| compound | space group | functional | mean distance between the Sr site and its first-shell neighbors [Å] |
|---|---|---|---|
| Sr₄Au₂O | #11 | r2SCAN | 2.353 |